rhombohedral PbBaCl6 (space group R-3m, No. 166) | PBEsol | ΔHf -1.36 eV atom⁻¹
rock-salt GaAs (space group Fm-3m, No. 225) | RPBE | ΔHf -0.03 eV atom⁻¹ [expt.: GaAs (F-43m): formation enthalpy = -71 kJ/mol (298 K)]